Q: What does HSE give for interstitial Si in β-Si3N4 [P63/m] (charge +3, spin 1/2, about Cs symmetry, nucleus: N with 3 Si at 1.74 to 1.76 Å, 1.74 Å from the atom with the most spin)?
A: The principal ¹⁴N hyperfine value (smallest in size) is 2.19 MHz, the principal ¹⁴N hyperfine value (middle in size) is 2.42 MHz, the principal ¹⁴N hyperfine value (largest in size) is 27.1 MHz and the core-polarization part of the isotropic ¹⁴N hyperfine coupling is -8.13 MHz.